* adsorbed cyclo[C(CHCH₂)CCCHCH] on the Si-terminated NiSi₂(111) surface: r2SCAN+rVV10//rev-vdW-DF2 (remark: the same calculation in rev-vdW-DF2 missed its lab check) energy of formation from CH₄(g) and H₂(g) 9.08 eV